{"compound": "Si–H bond scission in Si(OH)2F-H by F⁻(aq)", "system": "with 3 extra explicit water molecules and 1 M etchant, via an associative route", "method": "ωB97M-V/SMD//B3LYP-D4", "remark": "this method missed its lab check", "Gibbs free energy barrier at 25 °C (largest rise from the reactants or any preceding minimum) [kJ mol⁻¹]": 75.7, "log10 of the Eyring rate constant per bond (s⁻¹) at 25 °C and 1 M etchant": -0.5, "log_10 of the second-order transition-state theory rate constant per bond in M⁻¹ s⁻¹ (25 °C, dilute limit)": -0.4}